[PET-MAD-S 1.6 (machine-learned potential)] rhombohedral RbPdF6 (No. 166): lowest zone-center optical phonon frequency (negative if imaginary) = -75.98 cm⁻¹